The Cd_Zn defect in Nb₄ZnSnC₂ (No. 187) (1 in 4) was studied in r2SCAN, where its a equals 3.198 Å, its lattice parameter c equals 13.90 Å, its average distance from the dopant site to its 12 nearest neighbors equals 3.070 Å and its volumetric strain based on volume per atom equals 1.228 %. Within M06-SX, the Ga_Al (q = 0) defect (next to 2 As and 2 P) in GaAl₄P₂As₃ (No. 119) (50-atom cell) is found to have a calculated largest Eg near the Fermi energy of 2.342 eV and a calculated energy gap between occupied and unoccupied states of 2.342 eV. Within PBEsol, a (112̄0) slab of SrSn₂Ge₂ (No. 164) (9.6 Å film) is found to have an average DOS within approximately ±0.2 eV of the Fermi level of 0.534 states/eV per atom. Within r²SCAN+SOC, the Cuᵢ (q = 0) defect in InGa₆Sb₇ (No. 160) (42-atom cell, from the pure elements) (remark: doubtful) is found to have an energy of formation of 1.6 eV. The Mo_Ti defect in C49 TiSi₂ (25% Mo) was studied in optB86b-vdW, where its average DOS within approximately ±0.4 eV of the Fermi level equals 0.420 states/eV per atom. A (112̄0) slab of MgAgCl₃ (No. 148) (9.7 Å film) was studied in r2SCAN, where its ionization potential (IP) equals 7.2 eV. Within HSE06, the Sn_P defect in CsNaCuP (No. 11) (1 in 8) (remark: doubtful) is found to have a calculated largest Eg near the Fermi energy of 0.572 eV. Nb₃MoCo₈ (No. 156) was studied in r2SCAN, where its average DOS within approximately ±0.4 eV of the Fermi level equals 1.109 states/eV per atom, its spin polarization around the Fermi energy equals -26.87 % and its maximum spin magnetic moment on a single atom equals 1.822 Bohr magnetons. Ru5Pt3 (Cmm2) was studied in HSE06, where its average DOS within approximately ±0.4 eV of the Fermi level equals 0.917 states/eV per atom. A (101̄0) slab of PdAgSn₂ (No. 164) (10.8 Å film) was studied in HSE06 (remark: doubtful: it includes the strain energy of another functional's geometry), where its surface energy equals 0.8 J m⁻². The V_Te (q = 0) defect (site 7 of 9) in a sheet of Hf₄ZrSTe₉ (30-atom cell) was studied in HSE06 (remark: doubtful), where its E_vac − EF equals 4.6 eV. Within HSE06, the V_Zr (q = 0) defect in Zr₂PtPdGa₂ (No. 187) (36-atom cell, from the pure elements) (remark: doubtful: it includes the strain energy of another functional's geometry) is found to have an energy of formation of 2.4 eV. A (100) slab of K₄H₃F (No. 139) (13.7 Å film) was studied in PBEsol, where its electron affinity (EA) equals 0.7 eV. MnCo₂PdNi₄ (No. 115) was studied in PBEsol+DMFT, where its maximum PM-phase persistent d-shell moment equals 3.218 Bohr magnetons and its maximum short-time (τ = 0) d-shell moment equals 3.468 Bohr magnetons. Within PBEsol, the V_Se (q = 0) defect in CsCrSe₂ (No. 166) (52-atom cell, from the pure elements) is found to have an energy of formation of 2.9 eV. BaCuGe₃ (No. 107) was studied in HSE12s+SOC, where its calculated bandgap energy equals 0.0 eV. A (112̄0) slab of CaZrNi₂Sb₂ (No. 160) (8.7 Å film) was studied in LDA, where its electron affinity (EA) equals 3.8 eV. Within HSE06, a (100) slab of Ti₄MoN₄ (No. 87) (9.9 Å film) (remark: doubtful: it includes the strain energy of another functional's geometry) is found to have a surface energy of 2.5 J m⁻². Within MACE-MPA-0 (machine-learned potential), a (001) slab of Pb₃S₂Br₂ (No. 12) (7.6 Å film) is found to have a surface energy of 0.1 J m⁻². A sheet of BiSbSeTe2 (R3m) (2 layers) was studied in PBEsol+D3(BJ), where its electron effective mass equals 0.09 m_e. Within r2SCAN, a (110) slab of half-Heusler GdPdBi (4.7 Å film) is found to have a magnetic moment of 2.3 μB per atom. A (110) slab of MgNbCo₂ (No. 225) (6.3 Å film) was studied in HISS, where its calculated bandgap energy equals 0.0 eV. A (110) slab of Nb₂WMo (about 9 Å thick) was studied in WC, where its average DOS within approximately ±0.2 eV of the Fermi level equals 0.887 states/eV per atom. Within LDA, the (100) surface of BaMnPF (P4/nmm) (7.9 Å film) (remark: doubtful) is found to have an E_vac − EF of 2.8 eV.